| crystal | symmetry | case | theory | remark | result |
|---|---|---|---|---|---|
| monoclinic Na2LaInTe4 | P2/m, No. 10 | - | DFT (r2SCAN) | - | directional harmonic mean hole mass ⟨1/m_h*⟩⁻¹ 0.314 m_e |
| monoclinic ordered PtGe0.5Si0.5 | Cm, No. 8 | - | mBEEF | - | computed band-gap energy 0.00 eV |
| trigonal WSi5C6 | P3m1, No. 156 | - | PET-OMat-S (machine-learned potential) | - | Hill-averaged shear modulus G_H 137.6 GPa; E_VRH 339.5 GPa; elastic stiffness constant C11 418.9 GPa; elastic stiffness constant C12 120.4 GPa; elastic stiffness constant C13 84.65 GPa; elastic stiffness constant C33 497.8 GPa |
| monoclinic Pb2TeSe6 | C2/m, No. 12 | - | r2SCAN+rVV10 | - | atomic volume 27.7 Å3/atom |
| rhombohedral NaYSe2 | R-3m, No. 166 | - | HSE06@PBE | - | computed band-gap energy 2.76 eV |
| Sc3AlO | Cmmm | - | DFT (r2SCAN) | - | atomic volume 17.0 Å3/atom |
| orthorhombic Y2GaGe | Amm2, No. 38 | - | DFT (r2SCAN) | - | average DOS within approximately ±0.2 eV of the Fermi level 0.606 states/eV per atom; Fermi velocity averaged over the Fermi surface 3.670 10⁵ m/s; orientationally averaged unscreened plasma frequency 3.388 eV; directionally averaged resistivity–mean free path product 18.26 10⁻¹⁶ Ω m² |
| cubic Laves phase LaIr2 | - | - | SevenNet-0 (machine-learned potential) | without LO-TO splitting | ω_max(Γ) 127 cm^-1 |
| tetragonal BeMg3Se4 | I-42m, No. 121 | - | DFT (r2SCAN) | - | conduction-band effective mass 0.21 m_e |
| cubic ordered InP0.875As0.125 | F-43m, No. 216 | - | DFT (PBEsol) | - | E_f -0.20 eV per atom |
| cubic RbSrMg4 | F-43m, No. 216 | on the lattice of BaSrMg4 | DFT (r2SCAN) | - | e-ph coupling constant 0.430; electronic mean free path ℓ at 300 K 6.718 nm |
| Sc6InBi2S3 | C2/m | on the lattice of Sc6InGa2S3 | DFT (r2SCAN) | - | average DOS within approximately ±0.4 eV of the Fermi level 0.547 states/eV per atom |
| orthorhombic TiMo2TaSi4 | Pmm2, No. 25 | -1.5% uniaxial strain along [010] | hybrid DFT (HSE06) | - | average DOS within approximately ±0.2 eV of the Fermi level 0.342 states/eV per atom; strain-induced change in total energy 3.026 meV atom⁻¹; tension-positive uniaxial stress -3.872 GPa |
| monoclinic Au2PbSb2 | C2/m, No. 12 | - | hybrid DFT (HSE06) | - | atomic volume 25.1 Å3/atom |
| trigonal SrMg5As4 | P-3m1, No. 164 | - | PET-OMAD-S (machine-learned potential) | - | Hill-averaged shear modulus G_H 28.05 GPa; E_VRH 71.15 GPa; elastic stiffness constant C11 93.39 GPa; elastic stiffness constant C12 42.69 GPa; elastic stiffness constant C13 26.99 GPa; elastic stiffness constant C33 83.42 GPa |
| PbPtS2Se2 | Imm2 | - | DFT (r2SCAN) | - | computed band-gap energy 0.00 eV |
| cubic NaSrSb | F-43m, No. 216 | - | PBEsol+D3 | - | atomic volume 35.3 Å3/atom |
| monoclinic KNaGe2H6 | Pm, No. 6 | - | DFT (PBEsol) | - | shear sound speed (polycrystalline) 1.812 km/s; θ_D from elastic constants 245.5 K |
| tetragonal CaZnIn | I4/mmm, No. 139 | - | hybrid DFT (HSE06) | - | computed band-gap energy 0.00 eV |
| hexagonal LaRu | P6_3/mmc, No. 194 | - | hybrid DFT (HSE06) | - | computed band-gap energy 0.00 eV |
| monoclinic LaAlSeS | Pm, No. 6 | - | mBEEF | doubtful: the cell and its end members may not have kept one structure | ΔH_mix relative to LaAlSe2 (Pmn21) and LaAlS2 (Pmn21) 9.203 meV atom⁻¹ |
| tetragonal Fe6ZnGe | P4/mmm, No. 123 | - | DFT (PBEsol) | without LO-TO splitting | ω_max(Γ) 305 cm^-1 |
| monoclinic Cu2CdGeSeSTe2 | Cm, No. 8 | - | DFT (PBEsol) | - | atomic volume 24.3 Å3/atom |
| rhombohedral KRhSe2 | R3m, No. 160 | - | rev-vdW-DF2 | - | E_f -0.68 eV per atom |